Computed values

Q: What does PW91 give for a sheet of BN (+0.8% biaxial strain in its plane)?
A: The wavenumber of the lowest-lying optical phonon at the Brillouin zone centre (negative if imaginary) is 811.1 1/cm.

Task: estimate the SevenNet-0 (machine-learned potential) result for tetragonal SrRu2As2 (I4/mmm, No. 139) (ε_[100] = -2%, uniaxial).
Answer: wavenumber of the lowest-lying optical phonon at the Brillouin zone centre (negative if imaginary) 50.60 1/cm

Task: estimate the DFT (PBE) result for Mg2ZrSnO6 (P4/mmm).
Answer: wavenumber of the lowest-lying optical phonon at the Brillouin zone centre (negative if imaginary) -297.4 1/cm

Q: What does PET-OMat-S (machine-learned potential) give for beta-NiAs2 (ε_[010] = +1.2%, uniaxial)?
A: The wavenumber of the lowest-lying optical phonon at the Brillouin zone centre (negative if imaginary) is 124.0 1/cm.

Q: What does DFT (PBEsol) give for hexagonal AgCuAl2 (P-6m2, No. 187)?
A: The wavenumber of the lowest-lying optical phonon at the Brillouin zone centre (negative if imaginary) is 73.08 1/cm.

Task: estimate the PET-MAD-S 1.6 (machine-learned potential) result for Ti3Al (P63/mmc) (+2.4% shear strain between [0001] and [1-100]).
Answer: wavenumber of the lowest-lying optical phonon at the Brillouin zone centre (negative if imaginary) 137.4 1/cm

Q: What does rVV10 give for rhombohedral GeSb2S2Te2 (R3m, No. 160) (under biaxial strain of +3% in the (0001) plane)?
A: The wavenumber of the lowest-lying optical phonon at the Brillouin zone centre (negative if imaginary) is 33.78 1/cm.

Task: estimate the PET-OMat-S (machine-learned potential) result for tetragonal Co3Pt2Cu3 (P4mm, No. 99).
Answer: wavenumber of the lowest-lying optical phonon at the Brillouin zone centre (negative if imaginary) 89.89 1/cm

Q: What does GFN1-xTB (tight binding) give for rutile TiO2 (under biaxial strain of +3% in the (100) plane)?
A: The wavenumber of the lowest-lying optical phonon at the Brillouin zone centre (negative if imaginary) is -215.5 1/cm.

Q: What does PET-MAD-S 1.6 (machine-learned potential) give for trigonal Ga3NAs2 (P3m1, No. 156)?
A: The wavenumber of the lowest-lying optical phonon at the Brillouin zone centre (negative if imaginary) is 58.44 1/cm.

Task: estimate the PET-OMat-S (machine-learned potential) result for orthorhombic Ge2SbVO6 (Amm2, No. 38).
Answer: wavenumber of the lowest-lying optical phonon at the Brillouin zone centre (negative if imaginary) -154.1 1/cm

Task: estimate the PET-MAD-S 1.6 (machine-learned potential) result for CdBiO2Cl (Cmcm).
Answer: wavenumber of the lowest-lying optical phonon at the Brillouin zone centre (negative if imaginary) -55.82 1/cm

Q: What does MACE-MPA-0+D3(BJ) (machine-learned potential) give for monoclinic SnSi2S6 (C2, No. 5)?
A: The wavenumber of the lowest-lying optical phonon at the Brillouin zone centre (negative if imaginary) is 62.15 1/cm.

Q: What does PET-OMat-S (machine-learned potential) give for rhombohedral Ni4AuCuSn2 (R-3m, No. 166)?
A: The wavenumber of the lowest-lying optical phonon at the Brillouin zone centre (negative if imaginary) is 67.11 1/cm.

Task: estimate the DFT (PBE) result for orthorhombic Na5LiS6 (Amm2, No. 38) (1 GPa).
Answer: wavenumber of the lowest-lying optical phonon at the Brillouin zone centre (negative if imaginary) -64.15 1/cm

Task: estimate the MACE-MPA-0 (machine-learned potential) result for orthorhombic Ba2LaCu2InO7 (Pmm2, No. 25).
Answer: wavenumber of the lowest-lying optical phonon at the Brillouin zone centre (negative if imaginary) 56.08 1/cm

Q: What does MACE-MPA-0+D3(BJ) (machine-learned potential) give for Ge3Zn5O8 (Pm)?
A: The wavenumber of the lowest-lying optical phonon at the Brillouin zone centre (negative if imaginary) is 30.18 1/cm.

Q: What does DFT (PBEsol) give for cubic RuSi2 (Fm-3m, No. 225) (lattice fixed to that of CoSi2)?
A: The wavenumber of the lowest-lying optical phonon at the Brillouin zone centre (negative if imaginary) is 389.0 1/cm.

Task: estimate the SevenNet-l3i5 (machine-learned potential) result for hexagonal Hf2N2S (P6_3/mmc, No. 194).
Answer: wavenumber of the lowest-lying optical phonon at the Brillouin zone centre (negative if imaginary) 45.59 1/cm

Task: estimate the PET-MAD-S 1.6 (machine-learned potential) result for PbSi5C6 (P3m1).
Answer: wavenumber of the lowest-lying optical phonon at the Brillouin zone centre (negative if imaginary) 71.65 1/cm

Task: estimate the PBE+D3(BJ) result for InTe (P63/mmc) (+1.6% uniaxial strain along [11-20], other dimensions held).
Answer: wavenumber of the lowest-lying optical phonon at the Brillouin zone centre (negative if imaginary) 15.93 1/cm

Q: What does DFT (PBE) give for a freestanding sheet of SbVC2 (biaxially strained in plane by +2.4%)?
A: The wavenumber of the lowest-lying optical phonon at the Brillouin zone centre (negative if imaginary) is 100.7 1/cm.

Task: estimate the DFT (PBEsol) result for rhombohedral Al2PAs (R3m, No. 160) (under biaxial strain of -2.4% in the (0001) plane).
Answer: wavenumber of the lowest-lying optical phonon at the Brillouin zone centre (negative if imaginary) 81.63 1/cm and relative permittivity εr (electronic contribution, averaged over directions) 8.855

Task: estimate the MACE-MPA-0 (machine-learned potential) result for hcp Sc.
Answer: wavenumber of the lowest-lying optical phonon at the Brillouin zone centre (negative if imaginary) 135.7 1/cm